crystal  system  functional  remark  Gibbs free energy of the second transition state (H transfer) relative to the separated reactants at 25 °C [kJ/mol]
the aqueous cleavage of the Si-N bond of SiF3-N(CH3)SiH3 (a cluster model of SiCN) by HF with H3O⁺  3 further explicit waters, etchant at 1 mol/L, its parts already together, associative path  PBE0-D3(BJ)/SMD//B3LYP-D4  this method missed its lab check; in ωB97M-V/SMD it lies below a neighboring minimum, so is no barrier from that side  28.2